Calculated properties

| Formula | System | Method | Remark | Result |
|---|---|---|---|---|
| amorphous MgSiO3 | reaction Si-O + NH3 → Si-NH2 + H-O of one molecule with one Si-O bond, at one 1.63 Å bond picked as typical, with the attacked Si bonded to 4 O, and the leaving O to 2 Si at an angle of 125° to the bond, in the product | r2SCAN+rVV10 | a learned potential made the glass; other bonds change too | net Bader charge of the silicon atom under attack 3.20 e; QTAIM charge of the leaving O atom -1.48 e; Bader charge on the N atom of the molecule -1.68 e; atoms-in-molecules (AIM) net charge of the transferred hydrogen 0.65 e |
| vitreous Si₂N₂O | reaction Si-O + H2 → Si-H + H-O of one molecule with one Si-O bond, pre-reaction complex at one representative 1.64 Å Si–O bond, attacked Si coordinated by 1 O and 3 N, leaving O by 2 Si, Si–O–Si angle 157° | r2SCAN+rVV10 | a learned potential made the glass | net Bader charge of the silicon atom under attack 3.13 e; QTAIM charge of the leaving O atom -1.64 e; Bader charge of the molecule-derived attacking H 0.00 e; atoms-in-molecules (AIM) net charge of the transferred hydrogen -0.01 e |
| OH-containing amorphous SiO₂ (OH/Si molar ratio 1/6, cell composition Si₃₆O₇₅H₆) | reaction Si-OH + HF → Si-F + H2O of one molecule with one Si-OH bond, at one 1.62 Å bond picked for a low transition state, with the attacked Si bonded to 4 O, and the leaving O to 1 H and 1 Si at an angle of 118° to the bond, at the transition state | r2SCAN+rVV10 | the glass is a bond-switching model; the highest of 2 saddles | net Bader charge of the silicon atom under attack 3.25 e; QTAIM charge of the leaving O atom -1.46 e; Bader charge on the F atom of the molecule -0.82 e; atoms-in-molecules (AIM) net charge of the transferred hydrogen 0.71 e |
| organosilicate glass (SiCOH) with one methyl group to three Si (modelled as Si30C10O55H30) | reaction Si-O + HF → Si-F + H-O of one molecule with one Si-O bond, at one 1.62 Å bond picked as typical, with the attacked Si bonded to 4 O, and the leaving O to 2 Si at an angle of 132° to the bond, with the molecule beside it, before it reacts | r2SCAN+rVV10 | the glass is a bond-switching model | net Bader charge of the silicon atom under attack 3.27 e; QTAIM charge of the leaving O atom -1.62 e; Bader charge on the F atom of the molecule -0.79 e; atoms-in-molecules (AIM) net charge of the transferred hydrogen 0.76 e |